Relaxed structures from a DFT study of an O vacancy holding one H in amorphous In-Sn oxide (In:Sn = 5:1)

They can include metastable forms and reference structures, such as a clean host or a free molecule. Learned potentials proposed many of the starting structures, and made any amorphous part.

A periodic cell (HIn50O94Sn10, charge +1), relaxed in r2SCAN:
155
Lattice="12.693 0 0 0 12.693 0 0 0 12.693" pbc="T T T"
In 0.418 6.699 0.042
In 8.122 8.961 0.034
O 4.477 9.95 0.025
Sn 3.745 0.773 0.097
In 11.932 3.271 0.102
In 3.351 4.317 0.101
O 11.347 7.724 0.34
In 2.587 10.384 0.601
O 5.785 4.66 0.745
O 8.633 5.39 0.884
O 9.829 9.822 1.043
O 2.327 12.454 0.969
O 3.922 2.529 1.134
O 0.578 10.03 1.121
O 5.416 0.284 1.197
O 12.591 1.728 1.294
In 6.072 2.589 1.324
In 0.051 12.378 1.328
O 7.081 10.338 1.382
O 8.083 2.299 1.623
Sn 6.86 6.215 1.603
In 8.871 11.584 1.942
O 3.12 5.06 1.956
O 0.833 6.97 2.042
O 8.141 7.82 1.958
O 11.406 4.124 2.103
In 9.266 3.914 2.219
O 10.835 12.142 2.285
O 2.905 8.936 2.524
In 9.986 8.612 2.794
O 5.499 7.167 2.928
In 3.33 6.802 3.049
In 0.722 8.942 3.048
O 7.444 5.027 3.124
In 12.607 2.518 3.202
In 3.577 3.424 3.187
In 6.952 9.026 3.195
O 10.335 6.573 3.309
O 0.735 12.171 3.33
O 7.575 12.606 3.315
In 5.548 0.018 3.401
O 5.496 2.218 3.403
In 12.284 5.861 3.387
O 2.008 2.204 3.555
O 8.703 10.13 3.69
O 3.735 11.753 3.659
O 11.559 9.481 3.874
H 2.126 5.959 4.082
O 8.974 3.456 4.34
Sn 3.57 9.754 4.31
In 11.608 11.861 4.256
In 2.27 0.362 4.426
O 0.236 4.217 4.42
O 4.698 4.657 4.516
O 5.555 9.828 4.453
O 11.588 1.389 4.567
In 6.789 3.508 4.559
In 8.857 5.92 4.657
O 1.647 9.901 4.739
O 0.312 7.337 4.849
O 7.605 7.693 4.846
O 3.684 7.685 5.102
In 5.672 6.681 5.231
In 8.102 11.842 5.179
O 10.064 11.996 5.584
O 5.89 12.157 5.642
In 10.013 2.138 5.651
O 7.186 5.224 5.778
O 3.568 1.671 5.928
In 11.75 8.636 5.97
O 10.073 7.11 6.116
O 12.337 10.833 6.23
O 8.133 1.129 6.285
In 4.01 3.817 6.347
O 10.902 3.995 6.343
In 1.903 6.894 6.284
Sn 0.252 4.136 6.414
O 2.175 4.793 6.372
O 3.637 10.232 6.381
O 1.75 12.533 6.413
O 5.986 2.946 6.488
Sn 5.657 10.264 6.519
O 7.679 10.342 6.663
Sn 1.577 10.542 6.708
In 8.386 8.294 6.774
In 5.479 0.986 6.943
O 5.925 8.234 6.881
O 0.639 2.377 7.3
O 1.021 8.621 7.292
O 4.923 5.537 7.473
O 12.648 5.816 7.513
O 10.536 9.409 7.547
In 10.742 11.549 7.471
O 10.472 1.206 7.597
Sn 2.405 1.318 7.658
In 10.405 5.593 7.65
In 6.873 4.474 7.79
O 8.325 6.071 8.006
Sn 8.518 1.206 8.299
O 3.537 2.914 8.315
O 8.48 3.224 8.41
O 2.741 6.843 8.399
In 4.684 7.609 8.368
O 4.004 0.328 8.493
O 5.551 10.632 8.519
O 1.849 10.782 8.724
O 6.606 0.834 8.76
O 8.369 8.722 8.848
O 8.985 11.905 8.837
In 11.946 1.867 8.865
O 11.231 3.971 9.14
In 3.536 4.881 9.178
In 7.489 10.544 9.218
O 11.716 12.261 9.268
O 10.86 6.739 9.447
In 1.656 8.476 9.437
O 1.386 0.931 9.46
O 5.709 3.823 9.508
O 1.549 4.197 9.608
In 10.545 8.773 9.56
In 3.832 11.218 9.684
In 12.626 5.543 9.758
In 7.938 6.945 9.848
O 3.744 8.983 9.893
In 5.197 1.787 9.993
O 5.872 7.057 9.976
In 9.522 3.62 10.226
O 9.291 1.421 10.301
O 12.63 9.528 10.342
Sn 0.607 11.531 10.256
Sn 1.524 2.587 10.752
O 1.17 6.953 10.845
O 8.204 5.112 10.853
In 10.101 12.216 10.851
O 12.294 2.119 10.958
O 9.982 10.183 10.969
O 3.412 2.1 11.25
O 4.103 5.276 11.18
O 6.83 9.954 11.169
O 4.86 12.545 11.242
In 6.197 4.694 11.349
O 9.109 7.763 11.348
O 2.299 11.234 11.252
In 5.165 8.443 11.442
O 6.438 2.41 11.824
O 11.807 5.232 11.867
O 12.061 11.853 11.971
In 8.411 1.721 12.337
O 9.883 3.21 12.287
In 9.983 6.177 12.311
O 1.389 3.713 12.427
In 11.517 9.739 12.459
O 8.473 12.345 12.498
O 6.464 7.358 12.647
In 6.165 11.437 12.574

A periodic cell (HIn50O94Sn10, charge +1), relaxed in HSE06:
155
Lattice="12.693 0 0 0 12.693 0 0 0 12.693" pbc="T T T"
In 0.397 6.729 0.026
O 6.43 7.429 0.01
In 8.112 8.949 0.049
O 4.421 9.9 0.036
Sn 3.75 0.793 0.103
In 11.923 3.259 0.101
In 3.329 4.312 0.075
O 11.339 7.744 0.19
In 2.54 10.403 0.543
O 5.85 4.664 0.72
O 8.678 5.442 0.893
O 2.317 12.464 0.922
O 3.954 2.547 1.11
O 9.821 9.782 1.062
O 0.583 10.026 1.142
O 5.39 0.26 1.201
O 12.524 1.724 1.321
In 6.098 2.608 1.325
In 0.047 12.389 1.348
O 7.089 10.351 1.37
O 8.106 2.354 1.634
Sn 6.881 6.231 1.587
O 3.175 5.086 1.912
In 8.891 11.575 1.937
O 0.732 6.979 2.029
O 8.128 7.835 1.982
O 11.39 4.118 2.119
In 9.265 3.97 2.249
O 10.864 12.067 2.303
O 2.903 8.914 2.549
In 9.966 8.617 2.841
O 5.521 7.168 2.951
O 7.442 5.058 3.114
In 3.378 6.807 3.053
In 0.731 8.914 3.058
In 12.583 2.51 3.224
In 3.565 3.447 3.156
In 6.954 9.049 3.195
O 7.575 12.587 3.306
In 5.558 0.045 3.406
O 5.506 2.236 3.379
In 12.258 5.857 3.402
O 10.319 6.583 3.354
O 0.72 12.263 3.361
O 2.005 2.23 3.544
O 8.695 10.138 3.676
O 3.747 11.781 3.669
O 11.575 9.443 3.889
H 2.127 5.987 4.013
Sn 3.565 9.776 4.298
In 11.607 11.884 4.276
In 2.291 0.396 4.431
O 8.949 3.549 4.39
O 0.194 4.215 4.436
O 5.544 9.825 4.448
O 11.485 1.405 4.543
In 6.748 3.571 4.541
O 4.668 4.646 4.504
In 8.839 5.932 4.697
O 1.65 9.918 4.726
O 0.316 7.315 4.879
O 7.635 7.734 4.866
O 3.697 7.695 5.119
In 5.695 6.759 5.217
In 8.112 11.877 5.18
O 10.069 11.866 5.597
O 5.898 12.177 5.646
In 9.997 2.214 5.686
O 7.12 5.276 5.78
O 3.565 1.678 5.923
In 11.777 8.642 5.977
O 10.068 7.112 6.15
O 8.19 1.12 6.277
In 3.998 3.839 6.337
O 2.164 4.835 6.335
In 1.936 6.922 6.268
O 12.355 10.828 6.251
O 10.911 4.018 6.38
Sn 0.254 4.171 6.427
O 3.641 10.269 6.352
O 1.759 12.553 6.406
O 5.984 2.945 6.455
Sn 5.653 10.277 6.51
O 7.665 10.359 6.638
Sn 1.592 10.56 6.695
In 8.443 8.372 6.754
In 5.457 1.001 6.94
O 5.896 8.254 6.884
O 0.634 2.408 7.291
O 1.063 8.634 7.277
In 10.755 11.536 7.487
O 10.49 1.188 7.603
Sn 2.395 1.341 7.648
O 4.917 5.493 7.553
O 12.637 5.804 7.568
O 10.557 9.393 7.56
In 10.412 5.604 7.683
In 6.865 4.431 7.786
O 8.335 5.985 8.037
Sn 8.531 1.166 8.296
O 3.49 2.954 8.253
O 8.476 3.175 8.381
O 2.75 6.84 8.394
In 4.689 7.581 8.367
O 4.001 0.368 8.505
O 5.552 10.654 8.505
O 6.614 0.809 8.721
O 1.862 10.809 8.698
O 8.358 8.709 8.827
O 8.982 11.874 8.84
In 11.951 1.877 8.861
O 11.219 3.962 9.166
In 3.518 4.86 9.178
In 7.477 10.527 9.225
O 11.718 12.243 9.281
O 1.374 0.952 9.427
In 1.669 8.45 9.423
O 5.742 3.712 9.51
O 10.849 6.728 9.496
In 10.549 8.757 9.572
In 3.818 11.22 9.647
O 1.55 4.188 9.659
In 12.62 5.518 9.785
In 7.922 6.921 9.822
O 3.746 8.984 9.879
In 5.24 1.71 10.02
O 5.873 7.08 9.979
In 9.488 3.587 10.195
Sn 0.597 11.484 10.236
O 9.275 1.397 10.292
O 12.658 9.505 10.289
Sn 1.525 2.554 10.752
O 8.189 5.088 10.845
O 1.183 6.935 10.846
In 10.117 12.211 10.862
O 12.302 2.105 10.954
O 10.018 10.174 10.962
O 3.414 2.057 11.229
O 4.137 5.2 11.157
O 6.813 9.977 11.181
O 2.289 11.215 11.215
In 6.213 4.588 11.335
O 9.038 7.751 11.339
O 4.841 12.515 11.259
In 5.163 8.442 11.426
O 6.472 2.351 11.854
O 11.827 5.222 11.893
O 12.093 11.821 11.974
O 9.893 3.216 12.243
In 9.982 6.173 12.243
In 8.466 1.716 12.377
O 1.404 3.627 12.448
In 11.498 9.766 12.487
O 8.66 12.376 12.545
In 6.043 11.359 12.617
